Simulation summary

Cl atom loss from gaseous AlClBr2 to form AlBr2 by B2GP-PLYP-D3(BJ)//ωB97X-D3(BJ) (remark: not checked against measurements) → dissociation energy at 0 K 4.81 eV
a-Si3N4 slab terminated by NH2 (4.3 nm⁻²) and NH (4.3 nm⁻²), reaction [CHO2]* + Ru(tmm)(CO)3 → [CHO2]Ru(tmm)(CO)2* + CO (Ru(tmm)(CO)3 = tricarbonyl(trimethylenemethane)ruthenium) at a full inhibitor layer of HCOOH (bound by HCOOH + NH2* → CHO2* + NH3; 4.3 per nm²), 1.16 nm² of surface per supercell by r2SCAN+rVV10 (remark: not checked against measurements; an unconfirmed saddle; its edge-sharing tetrahedra may be unusually reactive; one patch of a glass that a learned potential made; the slab has a lower form) → energy of the transition state with respect to the separated reactants 1.23 eV, energy barrier with respect to the adsorbed state 1.86 eV